Calculated properties

Q: What does DFT-r2SCAN give for an extra Be atom in amorphous W2N (relaxed from the largest voids, mean over sites) (remark: a learned potential made the glass)?
A: The magnetic moment of Be (at rest) is 0.0 μB and the distance from Be to its nearest atom (at rest) is 1.67 Å.